compound; symmetry; case; experimental value; theory; result
monoclinic Au2CdSiSeS2Te; Cm, no. 8; -; -; v2-sregTM; average electron effective mass 0.59 m₀
monoclinic InAl7N5AsP2; Pm, no. 6; -; -; DFT (r2SCAN); E_form -0.78 eV atom⁻¹
fluorite-type erbium dihydride; -; (110)-plane biaxial strain: +2%; -; DFT (r2SCAN); net magnetic moment μ 0.93 Bohr magnetons per atom
TiNiSi-type TiPtGe; -; -; -; DFT (r2SCAN); "density of states N(E) averaged over approximately EF ± 0.4 eV 0.400 states/eV per atom; Hill shear modulus 80.60 GPa; Young's modulus (Voigt–Reuss–Hill average) 211.5 GPa; Poisson's ratio (Hill) 0.312; polycrystalline longitudinal elastic wave velocity vl 5.129 km s⁻¹; polycrystalline transverse sound velocity 2.682 km s⁻¹"
BeZn3S4; Amm2; -; -; r2SCAN+D3(BJ); reciprocal of the direction-averaged inverse hole effective mass 0.478 m₀
SrMgPCl; P3m1; -; -; HSE06+BSE; "lowest direct exciton binding energy 0.370 eV; n at 589 nm including e–h interaction 2.607"
orthorhombic BaYCuS3; Cmcm, no. 63; -; -; DFT (PBEsol); mean atomic volume 22.1 A^3/atom
orthorhombic Rb2NbSeI2Br3; Fmm2, no. 42; -; -; DFT (PBEsol); calculated minimum direct energy gap 0.713 eV
trigonal ordered Hf0.5Ti0.5S2; P-3m1, no. 164; (0001)-plane biaxial strain: +3.6%; -; SCAN+rVV10; "strain energy Es 27.12 meV per atom; mean in-plane stress σ∥ (positive = tensile) 5.674 GPa"
tetragonal V2Ru3; I4/mmm, no. 139; -; -; HISS; lowest zone-centre optic mode frequency (negative when imaginary) 107.9 cm⁻¹
tetragonal Sr2YLaIr; P4/mmm, no. 123; -; -; PET-MAD-S 1.6 (machine-learned potential); "elastic stiffness c44 16.71 GPa; Poisson's ratio (Hill) 0.314; polycrystalline longitudinal elastic wave velocity vl 3.215 km s⁻¹; polycrystalline transverse sound velocity 1.673 km s⁻¹; θD from elastic constants 165.0 K"
monoclinic AlBN2; Pm, no. 6; (100)-plane biaxial strain: -1.5%; -; r2SCAN+rVV10; "strain energy Es 4.789 meV per atom; mean in-plane stress σ∥ (positive = tensile) -5.219 GPa"
pseudobrookite Sc2TiO5; -; -; -; HISS; calculated minimum direct energy gap 5.824 eV
monoclinic Mg3Ge2ZnO6; Pm, no. 6; -; -; rVV10; average electron effective mass 0.60 m₀
Sr2BiSbO6; R-3; -; -; DFT (PBEsol); "elastic stiffness c13 75.66 GPa; elastic stiffness c33 176.5 GPa; elastic stiffness c44 32.31 GPa; Poisson's ratio (Hill) 0.350; polycrystalline longitudinal elastic wave velocity vl 5.148 km s⁻¹; polycrystalline transverse sound velocity 2.474 km s⁻¹"
rhombohedral Pd3Al; R-3m, no. 166; -; -; DFT-LDA; density of states N(E) averaged over approximately EF ± 0.4 eV 0.748 states/eV per atom
TiNbWAl; Cmm2; -; -; DFT (PBEsol); density of states N(E) averaged over approximately EF ± 0.4 eV 0.577 states/eV per atom
trigonal BaRhAsO6; P312, no. 149; -; -; HISS; calculated band gap 2.41 eV
Ba2RuH6; Fm-3m; -; -; DFT-LDA; mean atomic volume 13.6 A^3/atom
TiRuAs; P-62m; -; -; DFT (PBEsol); "elastic stiffness c33 306.5 GPa; elastic stiffness c44 83.83 GPa; Poisson's ratio (Hill) 0.315; polycrystalline longitudinal elastic wave velocity vl 6.266 km s⁻¹; polycrystalline transverse sound velocity 3.256 km s⁻¹; θD from elastic constants 443.4 K"
orthorhombic In2CuAu; Amm2, no. 38; -; -; hybrid DFT (HSE06); density of states N(E) averaged over approximately EF ± 0.2 eV 0.321 states/eV per atom
cubic RhPdAs; F-43m, no. 216; -; -; hybrid DFT (HSE06); calculated band gap 0.00 eV
BaLiN; I4mm; -; -; hybrid DFT (HSE06); average electron effective mass 0.27 m₀
Ga2O3; Pbcn; +2% biaxial strain in the (100) plane; unstrained Ga2O3 (β, C2/m): smallest direct gap = 4.9 eV (ARPES); DFT (r2SCAN); calculated minimum direct energy gap 3.031 eV